Computed values

[PBEsol] PdSi2Zr2 in Immm: volume = 16.6 Å³/atom
[PET-MAD-S 1.6 (machine-learned potential)] Hg3SSe2 in P3m1, -1.6% uniaxial strain along [11-20]: volume = 28.4 Å³/atom